First-principles data

* N vacancy near the interface of SiO$_2$ on Si$_3$N$_4$, 6.2 Å into the amorphous Si3N4 from interface 2, at a site bonded to 3 Si: HSE06 (remark: one site in one model; a nearby site is lower; a lower state of another sort isn't counted; this method missed its lab check; includes rebonding) vertical level above valence band of amorphous Si3N4 (charge +1 to 0) 3.36 eV, relaxation energy after the vertical transition (charge +1 to 0) 1.59 eV, vertical level above valence band of amorphous Si3N4 (charge 0 to +1) 0.28 eV, relaxation energy after the vertical transition (charge 0 to +1) 1.48 eV, mass-weighted displacement ΔQ between the charge states (+1/0) 10.5 amu^½ Å